## perovskite SrHfO3 with 1 Zn for Hf and 2 Nb for Hf in 8 formula units, lowest arrangement found, stress-free, space group P-1
r2SCAN+rVV10 results
remark: not checked against measurements
mean bond length of Sr: 2.697 Å
shortest bond of Sr: 2.485 Å
effective coordination number of Sr: 8.7
largest displacement of Sr from its ideal site: 0.25 Å
mean bond length of Zn: 2.103 Å
shortest bond of Zn: 2.036 Å